Simulation summary

Calculations on a surface Ti atom (bonded to 3 O, and to N of the adsorbate; 0.6 Å above the adsorbate-free surface's top heavy atom) beside intact adsorbed NH2 on (111)-oriented TiN with O on every N site of the next growth layer and H attached to one of every three such O atoms (surface coverage 1.08 nm⁻²) with RPBE ΔSCF on r²SCAN+rVV10 geometries (remark: its lab check passed, but had no case like this; an idealized termination; at best metastable, as a reacted form is lower; a bond of the surface opens) yield a core-level Ti 2p3/2 binding-energy shift (relative to the substrate's own line) of 1.03 eV.
With HSE06 ΔSCF on r²SCAN+rVV10 geometries, we obtain for a surface Ti atom (bonded to 4 O, and to 2 F of the adsorbate; 1.6 Å below the adsorbate-free surface's top heavy atom; one of 2 alike) beside reacted MoF6 (split into F5MoO (with O from the slab, on Ti) and F (on Ti)) on hydroxylated anatase TiO$_2$(001) surface (4.7 terminal OH/nm²) (surface coverage 0.78 nm⁻²) (remark: its lab check passed, but had no case like this; the real surface's full reconstruction is left out; other products may be lower; less sure for a transition metal in a compound) a core-level Ti 2p3/2 binding-energy shift (relative to the substrate's own line) of 0.21 eV.
With r²SCAN ΔSCF on r²SCAN+rVV10 geometries, we obtain for a surface Ti atom (bonded to 8 Si, and to Cl of the adsorbate; 0.1 Å above the adsorbate-free surface's top heavy atom) beside intact adsorbed AlMe2Cl on clean C54 TiSi$_2$(001) surface (surface coverage 0.64 nm⁻²) (remark: its lab check passed, but had no case like this; the thin slab distorts; the surface is metastable, as it has a lower form; at best metastable, as a reacted form is lower) a core-level Ti 2p3/2 binding-energy shift (relative to the substrate's own line) of 0.75 eV, an initial-state part of the Ti 2p3/2 shift (relative to the substrate's own line) of 1.13 eV and a final-state (screening) part of the Ti 2p3/2 shift (relative to the substrate's own line) of -0.38 eV.